half-Heusler TiCoAs in F-43m, #216
functional: r2SCAN
cell volume per atom: 14.4 Å³ per atom